DFT results

* Ni(tmeda)Cl2 adsorbed on Ni/Si-terminated NiSi(111) precovered with 2.6 Si per nm², 1.54 nm² cell, tmeda: tetramethylethylenediamine: rev-vdW-DF2 (remark: an adsorbed state may be short-lived) d_max(Ni-Cl) within the adsorbate 2.26 Å
* bare (100) face of TiN, reaction Ta(NMe2)5 → C10H29N5Ta* + H* (by C-H scission, with the H going to the surface's N; Ta(NMe2)5 = pentakis(dimethylamido)tantalum), supercell area of 1.16 nm²: r2SCAN+rVV10 (remark: crowded by its periodic images) Bader charge on the reacting Ti atom in the transition state 1.82 e, Bader charge on the reacting N atom in the transition state -1.72 e, Bader charge on the reacting C atom in the transition state 0.01 e, Bader charge on the reacting H atom in the transition state 0.32 e
* bare W(110), bis(ethylbenzene)molybdenum adsorbed on a full inhibitor layer of bis(dimethylamino)dimethylsilane (bound by SiMe2(NMe2)2 → SiC4H12N* + C2H6N*; 1.3 per nm²), less one molecule per cell,, 1.48 nm² cell: r2SCAN+rVV10 (remark: not checked against measurements; a structure isn't fully relaxed; crowded by its periodic images) molecular adsorption energy (negative if bound) -3.01 eV
* amorphous InGaZnO4 of low density (4.75 g/cm³), O atom (bonded to 1 In and 2 Ga at 1.82 to 2.10 Å) (the lower in coupling of 2 such), defect-free, quenched sample 4: DFT-r2SCAN (remark: such values missed their lab check; a learned potential made the glass) ¹⁷O quadrupolar coupling constant C_Q 3.94 MHz, quadrupole asymmetry parameter η 0.55
* SiMe(OMe)3 adsorbed on hydroxylated α-Al2O3(0001), with 15.3 bridging OH per nm², coverage 0.73 × 10¹⁴ cm⁻², molecular state: rev-vdW-DF2//r2SCAN+rVV10 (remark: not checked against measurements) adsorption energy, defined as E(adsorbate/surface) − E(surface) − E(free adsorbate) -0.78 eV
* Nb single atom on defective free-standing 1H-WS2 monolayer with a four-atom vacancy (1 W + 3 neighbouring S) cut from the upper side, deposited from above, final relaxed position: r2SCAN+rVV10 Bader charge on the Nb atom 1.27 e, Hirshfeld atomic spin moment, Nb 0.14 μ_B, net magnetic moment (spin) 1 μ_B, closest Nb–S distance 2.44 Å, closest Nb–W distance 2.69 Å
* F on O's site in amorphous In-Ga-Zn oxide (In:Ga:Zn = 1:1:4), at an O site originally bonded to Ga at 1.84 Å, Ga at 1.88 Å, Zn at 2.02 Å, Zn at 2.25 Å: DD-PBE0 (remark: a learned potential made the glass; not checked against measurements; one site in one model; includes a lasting rearrangement of the glass) (+1/-1) transition level below the conduction band -0.51 eV
* Hf segregant at the N-terminated Cu(111)/TiN(111) coincidence interface, area per solute 0.66 nm², supercell with 4:3 surface cells, rotation angle 30°, in-plane strains in TiN of -2.4% and -2.4%: DFT-PBEsol (remark: the same calculation in r2SCAN missed its lab check; an idealized interface, with no sites tried inside the TiN; the two sides sheared, so it depends on the coverage) change in Griffith work of interfacial separation per solute atom (Rice-Wang, negative if embrittling), solute on the TiN fracture surface -1.76 eV